Within r2SCAN meta-GGA, Zr2CN in I41/amd (on the lattice of Ti2CN) is found to have a N(E) within ~0.2 eV of E_F of 0.187 states/eV per atom.
TaCu in P-6m2 was studied in DFT (PBEsol), where its directionally averaged resistivity–mean free path product equals 9.894 10⁻¹⁶ Ω m², its resistivity–mean free path product in the basal plane equals 9.800 10⁻¹⁶ Ω m², its product of resistivity and electron mean free path along the c direction equals 10.09 10⁻¹⁶ Ω m², its ν_VRH equals 0.356, its polycrystalline longitudinal sound velocity equals 4.309 km s⁻¹ and its transverse acoustic velocity v_T in polycrystalline form equals 2.037 km s⁻¹.
Within HSE06 hybrid DFT, monoclinic Mn4ZnSSeTe3 in Cm (remark: not the ground state) is found to have a calculated band gap of 1.33 eV.
Within DFT (PBEsol), rhombohedral Mn2CoMoO6 in R3 (remark: without LO-TO splitting) is found to have a highest optical phonon frequency at Γ of 663 cm^-1.
Within SevenNet-l3i5 (machine-learned potential), rhombohedral MgZnSeTe in R3m is found to have a Voigt–Reuss–Hill shear modulus of 17.73 GPa, a VRH-averaged elastic modulus E of 46.92 GPa, an elastic constant C11 of 77.10 GPa, an elastic constant C12 of 35.10 GPa, an elastic constant C13 of 26.38 GPa and an elastic constant C33 of 69.77 GPa.
hexagonal Ta2NiAl3 in P6_3/mmc was studied in HSEsol+SOC, where its calculated band gap equals 0.00 eV.
Cs2K2Mg4SbP3 in I4mm was studied in PET-OMat-S (machine-learned potential) (remark: without LO-TO splitting), where its highest optical phonon frequency at Γ equals 327 cm^-1.
Within DFT-LDA, orthorhombic InAlGa2P4 in Amm2 is found to have an atomic volume of 21.2 Å³ per atom.